Q: What does rev-vdW-DF2 give for the band of the bend of OH bonded to Hf and two La (the lower in wavenumber of 2 such; one mode per cell) at the reacting site after the step O-H* + O-HfCl3* → (O)2HfCl2* + HCl (earlier: HfCl4 binds at O-H and loses Cl as HCl) on hydroxylated hexagonal La2O3(0001), with 10.0 OH per nm² (1.2 nm² cell) (remark: not checked against measurements; one of several forms of this termination; the product may have lower forms)?
A: The surface-normal component of the infrared intensity per cell is 0.5 km/mol.

Task: estimate the PBE0-D3(BJ)//ωB97X-D3(BJ) result for the reactant-side complex in the gas-phase protolytic ligand exchange TaI5 + CH3CH(CH3)OH → Ta(CH3CH(CH3)O)I4 + HI (spin singlet) (remark: not checked against measurements).
Answer: relative enthalpy at 298 K (vs. separated reactants) -82.0 kJ mol⁻¹

Q: What does harmonic transition-state theory on RPBE//rev-vdW-DF2 give for Al(N(CH3)2)2Cl* decomposition to Al(N(CH3)2)2* + Cl* on the Al termination of NiAl(100)?
A: The log10 kf(200 °C) in s⁻¹ is 9.9, the log10 kf(300 °C) in s⁻¹ is 10.7, the log10 kf(400 °C) in s⁻¹ is 11.3, the log10(k_rev/s⁻¹) at 300 °C, per site at unit coverages is 11.3 and the reactive sticking coefficient at 300 °C (log10) is 0.0.

Task: estimate the r²SCAN+rVV10 result for the band of the C-C stretch of CH bonded to two C and two Mo (mixed with the bend of CH bonded to two C and three Mo; bend of CH bonded to two C and two Mo; one mode per cell) at the reacting site after the step Pt(MeCp)Me3 → Pt(MeCp)Me2* + Me* on bare molybdenum (110) substrate (simulation cell of 1.1 nm²) (remark: such values missed their lab check in r2SCAN+rVV10; other bonds also changed, which the equation doesn't show; the product may have lower forms).
Answer: ω_harm 881 1/cm